Computed values

According to r2SCAN on r2SCAN+rVV10 geometries, a C atom (in C12H31MoN4; bonded to N and 3 C; one of 2 alike) of reacted Mo(NtBu)2(NMe2)2 (turned into C12H31MoN4 (with H from the slab, on O)) on a-Al$_{2}$O$_{3}$ (7.2 OH/nm²) (coverage 0.45 per nm²) (remark: one small patch, and a learned potential made the glass; the surface is metastable, as it has a lower form; other products may be lower) has an initial-state Bader charge of C (no core hole) of 0.44 e, a Bader charge of C with the core hole (hole charge included) of -0.68 e, a ΔN$_{Bader}$ of the adsorbate (core-hole state minus ground state, overestimates charge transfer) of 0.08 and a highest minus lowest initial-state C 1s core-level shift (CLS) among like atoms of 0.05 eV.
At the r2SCAN on r2SCAN+rVV10 geometries level, a C atom (in C3H9Si; bonded to 3 H and Si; one of 3 alike) of reacted SiMe3Cl (split into C3H10OSi (with OH from the slab, with no bond to the surface) and Cl (on Zn)) on hydroxylated wurtzite ZnO(10-10) with 3.0 terminal OH, 3.0 bridging OH and 3.0 H$_{2}$O per nm² (coverage 0.75 per nm²) (remark: other products may be lower) shows an initial-state Bader charge of C (no core hole) of -0.71 e, a Bader charge of C with the core hole (hole charge included) of -1.41 e, a ΔN$_{Bader}$ of the adsorbate (core-hole state minus ground state, overestimates charge transfer) of 0.09 and a highest minus lowest initial-state C 1s core-level shift (CLS) among like atoms of 0.08 eV.